First-principles data

Crystal; Case; Method; Remark; Result
amorphous WO3 with 4.1 OH/nm² (model of the native oxide on W); "reaction O-H* + MoCl5 → O-MoCl4* + HCl at a full inhibitor layer of acetic acid (bound by AcOH + OH* → C2H3O2* + H2O; 3.4 per nm²), less one molecule per cell,, 1.46 nm² cell"; r²SCAN+rVV10; "not checked against measurements; an unconfirmed saddle; may be too low, as electrons probably enter the slab's coarsely sampled conduction band; one patch of a glass that a learned potential made"; "transition-state energy relative to the separated reactants 0.31 eV; activation barrier relative to the adsorbed state 1.40 eV; inhibitor-induced shift in transition-state energy (inhibited minus uninhibited surface, each at its best site) 0.51 eV"
bare Cu(100); "reaction [C4H9S]* + MoCl5 → Cl* + [C4H9S]MoCl4 at a full inhibitor layer of butanethiol (bound by BuSH → C4H9S* + ½ H2; 5.9 per nm²), 1.01 nm² cell"; optB88-vdW//r²SCAN+rVV10; "not checked against measurements; a lower path may exist; an inhibitor lifts off the surface, over an unknown barrier; from a constrained structure, not a true saddle; includes a rearrangement of the surface; other bonds change too; the top may be a constrained point on the way into the layer"; transition-state energy relative to the separated reactants 0.73 eV
a-HfO2 with a surface OH coverage of 6.7 per nm²; "reaction [C6H6N]* + Hf(OiPr)4 → OiPr* + [C6H6N]Hf(OiPr)3 (Hf(OiPr)4 = tetraisopropoxohafnium) at a full inhibitor layer of aniline (bound by aniline + OH* → C6H6N* + H2O; 4.2 per nm²), less one molecule per cell,, 1.19 nm² cell"; optB88-vdW//r²SCAN+rVV10; "not checked against measurements; one patch of a glass that a learned potential made; the separated products may be too high"; reaction energy between isolated reactants and isolated products 0.21 eV
clean W(110); "reaction WCl5 → WCl4* + Cl* at a full inhibitor layer of butanethiol (bound by BuSH → C4H9S* + ½ H2; 6.1 per nm²), 1.48 nm² cell"; r²SCAN+rVV10; "not checked against measurements; the inhibitors move aside, over an unknown barrier"; ΔE_rxn (separated reactants → adsorbed products) 0.24 eV
a-SiO2 with a surface OH coverage of 4.1 per nm²; "reaction O-[C6H15Si]* + HfCl4 → O-HfCl3* + [C6H15Si]Cl at a full inhibitor layer of (tert-butyl)(dimethylamino)dimethylsilane (bound by SiMe2(tBu)(NMe2) + H* → SiC6H15* + C2H7N; 2.1 per nm²), less one molecule per cell,, 1.45 nm² cell, gas at 10 Pa"; transition-state theory on optB88-vdW//r²SCAN+rVV10; "not checked against measurements; one patch of a glass that a learned potential made; the slab has a lower form; with estimated vibrations"; "base-10 logarithm of the per-site net rate in s⁻¹ at 150 °C, assuming no competing reactions -11.5; base-10 logarithm of the per-site net rate in s⁻¹ at 250 °C, assuming no competing reactions -9.2; base-10 logarithm of the per-site net rate in s⁻¹ at 350 °C, assuming no competing reactions -7.9"
pristine TiN(100); "reaction AlHMe2 → C2H6Al* + H* (by C-H scission, on the surface's metal atoms; AlHMe2 = hydridodimethylaluminium) at a full inhibitor layer of butanethiol (bound by BuSH → C4H9S* + ½ H2; 5.6 per nm²), 1.78 nm² cell"; rev-vdW-DF2//r²SCAN+rVV10; "not checked against measurements; an unconfirmed saddle; other bonds change too; the inhibitors move aside, over an unknown barrier; the reference layer relaxed to a lower form"; "transition-state energy relative to the separated reactants 1.91 eV; inhibitor-induced shift in transition-state energy (inhibited minus uninhibited surface, each at its best site) 2.30 eV"
bare Co(0001); "H2O adsorbed on a full inhibitor layer of 3-hexyne (bound by hexyne → C6H9* + ½ H2; 3.4 per nm²), 1.47 nm² cell"; r²SCAN+rVV10; -; "shortest distance from the molecule's H to the surface's C 2.43 Å; q_Bader of the adsorbed molecule -0.01 e"
amorphous Si3N4 with 4.3 NH2 and 4.3 NH per nm², carrying the product of CoCp(CO)2 → Co(C5H5)(CO)* + CO; reaction Co(C5H5)(CO)* + H2 → CoH(CO)* + CpH, 1.16 nm² cell; HSE06-D3(BJ)//r²SCAN+rVV10; "not checked against measurements; a spin crossing wasn't calculated; its edge-sharing tetrahedra may be unusually reactive; one patch of a glass that a learned potential made; the precursor's own reaction is doubtful; the reference surface relaxed to a lower form; the slab has a lower form"; transition-state energy relative to the separated reactants 0.99 eV